Calculated properties

Task: estimate the r²SCAN+rVV10 result for bilayer ZnBr2 of CdI2 type with parallel layers in AbC/AbC stacking (sites lettered from the bottom, anions in capitals) (remark: rough, as the fitted sliding curve is poor).
Answer: interlayer shear mode of rigid layers 13.4 cm-1